Simulation summary

formula & symmetry & theory & remark & SbPS–BiPS mixing energy (P1 endmembers as reference) [meV/atom] \\
\hline
Bi₃SbP₄S₄ & P1, No. 1 & LAK & doubtful: it includes the strain energy of another functional's geometry & -26.53 \\
BiSb₃P₄S₄ & P1, No. 1 & rVV10 & doubtful: the reference from which the result counts may be unsound & 2.294 \\